fluorinated wurtzite ZnO(10-10) with 11.9 F/nm², reaction Zn* + F* + HCOOH(g) → Zn(HCOO)* + HF(g) at a top Zn atom (originally bonded to 4 F and 1 O), cell area 1.34 nm²
functional: r2SCAN+rVV10
remark: not checked against measurements; the surface is metastable, as it has a lower form
reaction energy of the ligand's uptake: -0.27 eV

SrPt3Al2 (space group P6/mmm), relaxed using the r2SCAN functional
functional: LAK
product ρλ of resistivity and mean free path (constant mean free path, along a): 34.8 ×10⁻¹⁶ Ω m²
product ρλ of resistivity and mean free path (constant mean free path, along c): 7.20 ×10⁻¹⁶ Ω m²
product ρλ of resistivity and mean free path (constant mean free path, from the conductivity's mean over directions): 15.3 ×10⁻¹⁶ Ω m²

Ir(111)-(2×2) with 0.25 ML of O in fcc sites, surface Ir atom (bonded to 9 Ir, and to Ga of the adsorbate; 1.2 Å below the adsorbate-free surface's top heavy atom; one of 2 alike) beside reacted GaEt3 (split into C2H5Ga (on Ir and O), C2H5 (on O) and C2H5 (on Ir)), at a coverage of 0.98/nm²
functional: r2SCAN+rVV10
remark: other products may be lower
shortest bond length Ir-Ir: 2.64 Å
longest bond length Ir-Ir: 2.78 Å
bond length Ir-Ga (to the adsorbate): 2.53 Å

Br-loss channel forming SiCl2⁻ in DEA to gaseous SiCl2Br
functional: CCSD(T)//ωB97X-D3(BJ)
remark: not checked against measurements
thermochemical threshold energy at 0 K: 0.90 eV

interstitial O2 molecule in a-InZnO with In:Zn = 1:1, at a site beside a void where it rests at charge 0 as a triplet O2 molecule, with O bonded to Zn at 2.39 Å, and O bonded to Zn at 2.46 Å
functional: HISS
remark: a learned potential made the glass; not checked against measurements, and a related check on crystals missed; one site in one model; includes a lasting rearrangement of the glass
transition level below conduction band (0/-2): 0.82 eV
transition level below conduction band (-1/-2): 0.51 eV

near-interfacial V_O in model 2 of an amorphous SiO2/InGaZnO4 bilayer, both layers amorphous, site with 1 In and 1 Si neighbors in amorphous SiO2, 1.8 Å away from interface 2
functional: HISS
remark: one site in one model; shallow levels aren't counted
stable charge with the Fermi level at the VBM of amorphous InGaZnO4: 2 e
stable charge with the Fermi level at the CBM of amorphous InGaZnO4: 0.00 e

C2H2* → 2 CH* on Mo(110)
functional: harmonic transition-state theory on r2SCAN+rVV10//rev-vdW-DF2
remark: the same calculation in rev-vdW-DF2 missed its lab check on barriers
log10 of the forward rate constant in s⁻¹ (200 °C): 2.5
log10 of the forward rate constant in s⁻¹ (300 °C): 4.4
log10 of the forward rate constant in s⁻¹ (400 °C): 5.8
log10 of the backward rate constant in s⁻¹ (300 °C, per site at unit coverages): 2.1
log10 of the reaction probability per collision from the gas (300 °C): 0.0

sinoite (disilicon dinitride oxide), Zn_Si, M_tot = 3 μ_B at q = +1, M_tot = 2 μ_B at q = 0, metastable state at q = 0
functional: r2SCAN
remark: the spin is unsure; such values missed their lab check
effective phonon energy (charge +1, along the +1/0 configuration coordinate): 45 meV
relaxation energy (charge 0, from the geometry of charge +1): 0.55 eV
Huang Rhys factor (charge 0, from the geometry of charge +1): 7.7
effective phonon energy (charge 0, along the +1/0 configuration coordinate): 52 meV
emission width at 0 K (electron capture at charge +1): 0.49 eV

gas-phase reaction RuCpEt(CO)2 + SiH4 → RuCpH(CO)2 + SiH3Et
functional: transition-state theory on ωB97M(2)//ωB97M-V
remark: not checked against measurements; the program warned about an electronic state; oxidative addition wasn't searched
log10 of the rate per molecule in s⁻¹ under 100 Pa of the co-reactant (200 °C): -32.4
log10 of the rate per molecule in s⁻¹ under 100 Pa of the co-reactant (300 °C): -26.3
log10 of the rate per molecule in s⁻¹ under 100 Pa of the co-reactant (400 °C): -22.0

thermal ALD of RhAl on Al/Rh-terminated RhAl(110) using sequential pulses of Rh(acac)(CO)2, AlI3 and H2, doses: 10 Pa for 2 s then 100 Pa for 10 s then 100 Pa for 10 s, with 5 s purges, acac: acetylacetonate
functional: a mean-field microkinetic model on r2SCAN+rVV10//rev-vdW-DF2 (worse than guessing on published processes)
remark: this model missed its lab check; the model has no sink for the precursor's carbon, so any that stays limits growth; saturation is unsure, as dense layers rebuild the surface; no growth of RhAl, with solid Al2O3 favoured; that may be false, as this functional puts deposition too far uphill
net Al growth per cycle (100 °C): 0.00 atoms/nm²
net Rh growth per cycle (100 °C): 0.0061 atoms/nm²

monoclinic P21/c HfO2 doped with 3.12% Sn on the cation sites, zero pressure, one Hf31SnO64 SQS
functional: PBEsol
remark: not checked against measurements
mean optical permittivity: 4.95

wurtzite AlN alloyed with Sc at 8.33% of the cation sites, (0001) film, in-plane biaxial strain -2%, a single quasi-random Al44Sc4N48 configuration
functional: r2SCAN
remark: not checked against measurements
longitudinal sound speed along c at open circuit: 10.95 km/s

CCHCHCHC adsorbed on Si-terminated ZrSi2(021) (axes c < a < b)
functional: rev-vdW-DF2
net Bader charge on the adsorbate: -2.77 e
work function change on adsorption (one adsorbate per 0.92 nm²): -0.45 eV
highest harmonic wavenumber of the adsorbate: 3070 cm-1

H3PO4-induced splitting of GaCl2(H2O)-NH2 (GaN model cluster) at its Ga–N bond under aqueous conditions, 3 additional explicit waters, etchant concentration 1 mol/L, via initial coordination of the entering group to the metal
functional: ωB97M-V/SMD//B3LYP-D4
remark: this method missed its lab check; in ωB97M-V/SMD it lies below a neighboring minimum, so is no barrier from that side; includes the metal's uptake of water; the metal may hold too few waters
Gibbs energy of the first transition state relative to the separated reactants (Ga-O forms, 25 °C): 20.4 kJ/mol

polar orthorhombic (Pca21) ZrO2 with Nb on 12.5% of the cation sites and N on 6.25% of the anion sites, stress-free, one quasi-random Zr28Nb4O60N4 cell
functional: HSE06 on r2SCAN+rVV10 geometries
remark: not checked against measurements
calculated band gap (counting any defect levels): 3.91 eV

H loss from cyclo[CH2CH2CH2CH2CH2CH2CHCH]* to the surface, giving cyclo[CH2CH2CH2CHCH2CH2CHCH]* + H*, on Ru(0001)
functional: optB88-vdW//rev-vdW-DF2
remark: the same calculation in rev-vdW-DF2 missed its lab check
activation barrier from the adsorbed reactant: 0.89 eV
energy of the transition state relative to the gas-phase reactant: -0.88 eV

carbon (space group Fd-3m), glide on (111) with slip vector 1/2[1-10], shuffle set, free-hole concentration of 10×10²⁰ cm⁻³
functional: LDA on r2SCAN geometries
remark: not checked against measurements
unstable stacking fault energy (relaxed only along the normal): 9818 mJ/m²

Ca2Pd2In (space group C2/c), r2SCAN structure, axes b < c < a
functional: LAK + Boltzmann transport with a constant mean free path
remark: the same calculation in r2SCAN missed its lab check; the mean Hall coefficient's sign depends on the scattering that is assumed
ordinary weak-field Hall coefficient at 295 K (negative if electron-like) (averaged over directions): 1.09 ×10⁻¹⁰ m³/C

the gas-phase reaction SiMe(OMe)3 + H2O → Si(OH)(OMe)3 + CH4
functional: PBE0-D3(BJ)
magnitude of the transition state's imaginary frequency: 1217 cm-1
O-H distance in the transition state (breaking bond): 1.245 Å
Si-C distance in the transition state (breaking bond): 2.164 Å
C-H distance in the transition state (forming bond): 1.349 Å
Si-O distance in the transition state (forming bond): 1.868 Å

gas-phase dissociative ionization e⁻ + Mg(OH)(OEt) → Mg(OEt) + OH⁺ + 2 e⁻
functional: ωB97M-V//ωB97X-D3(BJ)
remark: not checked against measurements
thermochemical threshold energy at 0 K: 17.66 eV

amorphous mixed oxide of indium, gallium and zinc in the atomic proportions 2:1:1, O atom (of a hydroxyl; neighbours Zn at 2.01 Å (which has 4 O), In at 2.22 Å (6 O), In at 2.37 Å (7 O); H at 0.967 Å; 0.97 Å from the defect) at interstitial H (charge +1; as a hydroxyl; nearest metals Zn at 2.3 Å, In at 2.6 Å, In at 2.7 Å, In at 2.9 Å and In at 2.9 Å)
functional: HSE06 on r2SCAN geometries
remark: such values missed their lab check; a learned potential made the glass
quadrupole coupling C_Q of ¹⁷O: -6.90 MHz
field-gradient asymmetry η: 0.39

amorphous InGaZnO4 generated with a cooling rate of 270 K/ps, Zn atom (bonded to 4 O; 3.81 Å from the defect) at interstitial H (charge +1; as a hydroxyl; nearest metals Ga at 2.5 Å, In at 2.7 Å, Zn at 3.0 Å, In at 3.2 Å and Ga at 3.6 Å)
functional: r2SCAN
remark: such values missed their lab check; a learned potential made the glass
quadrupole coupling C_Q of ⁶⁷Zn: -23.2 MHz
field-gradient asymmetry η: 0.86

interstitial oxygen in amorphous indium gallium zinc oxide (In:Ga:Zn = 3:1:1), at a site where it rests at charge 0 as a peroxide ion, with O bonded to Zn at 1.96 Å, In at 2.22 Å, In at 2.26 Å, and O bonded to Ga at 2.03 Å, Zn at 2.05 Å, In at 2.59 Å, Fermi level at the conduction band minimum, against ½O2
functional: DD-PBE0
remark: a learned potential made the glass; not checked against measurements, and a related check on crystals missed; a single hole may be bound too weakly; one site in one model; a lower form of another sort isn't counted
formation energy (charge -1): 0.07 eV

polar orthorhombic (Pca21) ZrO2 with Mg on 3.12% of the cation sites and compensating vacancies on 1.56% of the O sites, film orientation (111), biaxial strain 0%, one Zr31MgO63 SQS, switching path: uniform, polar ↔ spacer layer swap
functional: r2SCAN
remark: the same calculation in r2SCAN+rVV10 missed its lab check; real films switch at far lower fields
intrinsic coercive field from the path's steepest slope (forward): 9.1 MV/cm
intrinsic coercive field from the path's steepest slope (backward): 6.6 MV/cm

a-In-Ga-O (cation ratio In:Ga = 1:1), In atom (neighbours O at 2.06, 2.11, 2.20, 2.23 and 2.43 Å; nearest metal Ga at 3.08 Å; 2.0 Å from the defect) at an O vacancy (charge +1; the missing O was bonded to 2 In and 1 Ga; nearest metals In at 1.9 Å, In at 2.0 Å, Ga at 2.3 Å, Ga at 3.6 Å and Ga at 3.6 Å)
functional: r2SCAN
remark: not checked against measurements; a learned potential made the glass; this method's Ga and In couplings were 30 to 70% too small in two measured radicals; the isotropic part lacks core polarization; this form is never the stable one in HSE06
isotropic ¹¹⁵In hyperfine coupling: 966 MHz
principal ¹¹⁵In hyperfine value (smallest in size): 928 MHz
principal ¹¹⁵In hyperfine value (middle in size): 929 MHz
principal ¹¹⁵In hyperfine value (largest in size): 1040 MHz

the gas-phase dissociative ionization e⁻ + MoCl5(NHtBu) → MoCl5⁺ + NHtBu + 2 e⁻
functional: r2SCAN-D4//ωB97X-D3(BJ)
remark: not checked against measurements; the neutral has a lower form
thermochemical threshold energy at 0 K: 10.38 eV

methylated a-SiO2 slab modeling SiOCH, bearing 2.8 Si-CH3 groups and 1.4 OH groups per nm², RuO4 adsorbed, supercell area of 1.45 nm²
functional: transition-state theory on optB88-vdW//r2SCAN+rVV10
remark: not checked against measurements; a lower, reacted state exists; one patch of a glass that a learned potential made; the slab may have a lower form
Arrhenius activation energy of molecular desorption (250 °C): 0.58 eV
log10 of the rate constant of molecular desorption in s⁻¹ (150 °C): 8.5
log10 of the rate constant of molecular desorption in s⁻¹ (250 °C): 9.8
log10 of the rate constant of molecular desorption in s⁻¹ (350 °C): 10.7
log10 of the rate constant of molecular desorption in s⁻¹ (450 °C): 11.3

Rh(CH3)(CO)2 adsorbed on Rh(211)
functional: rev-vdW-DF2
net Bader charge on the adsorbate: -0.38 e
work function change on adsorption (one adsorbate per 1.07 nm²): 0.25 eV
highest harmonic wavenumber of the adsorbate: 3001 cm-1

gallium monophosphide (space group F-43m), Ca solute atom at an Ga lattice site, coherent TB on (111),, rotation twin, charge state -1, relative to the same bulk site on the lower-energy side of the polar boundary
functional: HSE06 on r2SCAN geometries (VASP)
remark: not checked against measurements; uncertain by about 0.005 eV from the potential step across the fault
site energy (1.2 Å from the fault's middle towards the anion face, in hexagonal stacking): -0.055 eV
site energy (2.0 Å from the fault's middle towards the cation face, in cubic stacking): -0.113 eV

gas-phase ion-pair formation e⁻ + AlMe(NH2) → Al(NH2)⁺ + CH3⁻ + e⁻
functional: B2GP-PLYP-D3(BJ)//ωB97X-D3(BJ)
remark: not checked against measurements
thermochemical threshold energy at 0 K: 10.03 eV

AlMe3 adsorbed on β-Si3N4(10-10) with 4.5 NH2 and 4.5 NH per nm², adsorbed without dissociation, 0.76/nm²
functional: RPBE-D3//r2SCAN+rVV10
remark: not checked against measurements
adsorption energy (against half a free Al2Me6 molecule): -1.06 eV

gas-phase reaction [GaH2Cl]2 → 2 GaH2Cl
functional: ωB97M-V//PBE0-D3(BJ)
remark: not checked against measurements
dissociation enthalpy at 298 K: 105.5 kJ/mol
Gibbs energy of reaction at 298 K and 1 bar: 58 kJ/mol
Gibbs energy of reaction at 500 K and 1 bar: 25 kJ/mol
Gibbs energy of reaction at 700 K and 1 bar: -6 kJ/mol